Simulation summary

1. tetragonal ordered TiPdNiIn₀.₅Al₀.₅ (P4̄m2, no. 115): PET-OMat-S (machine-learned potential) G_Hill 38.02 GPa, VRH-averaged elastic modulus E 105.0 GPa, C11 216.4 GPa, C12 85.36 GPa, C13 138.2 GPa, C33 166.4 GPa
2. monoclinic Cu₂O₆RbSc₃ (C2/m, no. 12): HSE06 threshold energy for strong absorption (10 per micrometer) 4.794 eV, 589 nm reflectivity 10.74 %, real part of the complex refractive index at 589 nm 1.975, extinction coefficient k at 589 nm 0.000, real part of the complex refractive index at 193 nm 2.198, extinction coefficient k at 193 nm 0.770
3. Cs3LiMoWO8 (P3m1): PET-OMat-S (machine-learned potential) C44 2.61 GPa, Hill-averaged Poisson ratio 0.346, speed of sound (longitudinal, polycrystalline) 2.398 km/s, isotropic aggregate V_S 1.163 km/s, θ_D^el 138.8 K
4. perovskite lanthanum scandate, +2.4% uniaxial strain parallel to [010]: PBEsol (remark: without LO-TO splitting) ω_max(Γ) 655 cm-1